Simulation summary

## PtFeO2 in R-3m, (11-20) surface, 5.6 Å film
DFT-HSE06 results
remark: doubtful: it includes the strain energy of another functional's geometry
surface energy: 1.2 J/m²

## Co$_{3}$Pd$_{2}$Ni$_{3}$ in No. 160, (11$\bar{2}$0) face, 5.1 Å film
DFT-PBEsol results
surface energy: 2.3 J/m²

## Mg$_{5}$Rh$_{6}$Bi in No. 65, (010) face, 6.6 Å film
DFT-PBEsol results
surface energy: 1.8 J/m²

## YZrCu$_{2}$Ga$_{2}$ in No. 187, (11$\bar{2}$0) face, 4.2 Å film
PET-OMat-S (machine-learned potential) results
surface energy: 1.4 J/m²